{"compound": "LiH2PO3", "space_group": "Pna21", "method": "r²SCAN", "ω_max [cm^-1]": 2758, "highest zone-center longitudinal optical phonon frequency [cm^-1]": 2757, "centroid of the phonon DOS [cm^-1]": 781, "Debye temp. (from avg. phonon frequency) [K]": 1497, "width of the largest phonon bandgap [cm^-1]": 1160, "zero-point energy correction [meV/atom]": 145.2}